Calculated properties

| crystal | symmetry | method | remark | result |
|---|---|---|---|---|
| FeNaO3 | R-3c | PBEsol+SOC | not the ground state; doubtful: the gap is so narrow that the bands may be crossed or inverted | theoretical direct band gap 0.153 eV |
| K3La2TbS6 | C2/m | HSE06 | - | theoretical E_gap 3.38 eV |
| CsF6HgLi | P312 | r2SCAN | - | length of lattice vector a 5.418 Å; c 6.601 Å; density ρ 4.496 g/cm3; nearest-neighbor distance averaged over all atoms 2.137 Å |
| Sn4S6TeSe | P1 | r²SCAN+D3(BJ) | - | mean atomic volume 25.3 Å^3/atom |